Computed values

- Li4Ga3Si3O12Cl in P-43n, at 300 K: r²SCAN cubic anharmonicity of the forces at classical thermal amplitudes as a percentage of the harmonic term 15, four-phonon scattering as a percentage of all scattering of heat-carrying phonons 7, percentage of lattice thermal conductivity from wave-like tunnelling 7